Computed values

In3Al3P5Bi [Cm, #8] by r2SCAN meta-GGA => lattice constant a 15.25 Å, b lattice parameter 4.106 Å, c-axis lattice parameter 9.835 Å, calculated density 4.415 g cm⁻³, mean distance to the closest neighbouring atom 2.450 Å, β (conventional cell) 105.5 deg
AlCu [P6/mmm, #191], on the lattice of NiAl by DFT (PBEsol) (remark: without LO-TO splitting) => highest Γ-point phonon frequency 428 cm-1